{"formula": "Pb5Se6", "sg": "C2/m", "xc": "HSE", "remark": "doubtful: it includes the strain energy of another functional's geometry", "E_f [eV/atom]": -0.43}
{"formula": "orthorhombic C2UV", "sg": "Pnma, no. 62", "case": "+0.75% uniaxial strain along [001]", "xc": "PET-OMat-S (machine-learned potential)", "volume [Å³/atom]": 12.0}
{"formula": "hexagonal Fe6Ge6Re", "sg": "P6/mmm, no. 191", "xc": "GGA-PBEsol", "net magnetization [Bohr magnetons per atom]": 0.60}
{"formula": "Fe6AlGe2", "sg": "P-62m", "xc": "GGA-PBEsol", "calculated bandgap [eV]": 0.00}
{"formula": "trigonal Bi2CF2", "sg": "P-3m1, no. 164", "xc": "GGA-PBEsol", "calculated density [g cm⁻³]": 9.279, "mean nearest-neighbour (NN) spacing [Å]": 2.481, "a [Å]": 3.743, "cell length c [Å]": 6.901, "average Bi-site bond length (7 nearest neighbors) [Å]": 2.577}
{"formula": "C40 CrSi2", "sg": "P6222", "case": "+2% uniaxial strain along [11-20]", "xc": "PET-MAD-S 1.6 (machine-learned potential)", "strain energy [meV/atom]": 5.071, "uniaxial stress σ (positive in tension) [GPa]": 6.882}
{"formula": "tetragonal Cd2OTe", "sg": "I-42d, no. 122", "case": "-0.75% biaxial strain in the (100) plane", "xc": "GGA-PBEsol", "D(E) averaged from about 0.2 eV below to about 0.2 eV above EF [states/eV per atom]": 0.140, "strain energy [meV/atom]": 0.365, "avg. in-plane stress (+ = tension) [GPa]": -0.314}
{"formula": "CdPd2Zn", "sg": "Fm-3m", "xc": "HSE", "remark": "without LO-TO splitting", "highest optical phonon frequency at Γ [1/cm]": 176}